DFT results

- bare TiN(100), MoO2Cl2 adsorbed on a full inhibitor layer of ethanethiol (bound by EtSH → C2H5S* + ½ H2; 5.0 per nm²), less one molecule per cell,, 1.78 nm² cell: rev-vdW-DF2//r²SCAN+rVV10 (remark: not checked against measurements; its electronic state is in doubt; the inhibitors move aside, over an unknown barrier) molecular adsorption energy (negative if bound) -2.45 eV
- a-TiO2 with an OH site density of 4.1 sites/nm², aniline adsorbed, cell footprint 1.46 nm²: ωB97M-V//r²SCAN+rVV10 (remark: not checked against measurements; one patch of a glass that a learned potential made) molecular adsorption energy (negative if bound) -1.37 eV
- a-Al2O3 with an OH site density of 7.2 sites/nm², aniline adsorbed, cell footprint 1.11 nm²: rev-vdW-DF2//r²SCAN+rVV10 (remark: not checked against measurements; one patch of a glass that a learned potential made; the slab has a lower form) molecular adsorption energy (negative if bound) -1.32 eV
- a-SiO2 with an OH site density of 4.1 sites/nm², HfCl4 adsorbed on a full inhibitor layer of benzotriazole (bound by benzotriazole + OH* → C6H4N3* + H2O; 2.1 per nm²), less one molecule per cell,, cell footprint 1.45 nm²: HSE06-D3(BJ)//r²SCAN+rVV10 (remark: not checked against measurements; one patch of a glass that a learned potential made; the reference layer relaxed to a lower form; the slab has a lower form) molecular adsorption energy (negative if bound) -1.42 eV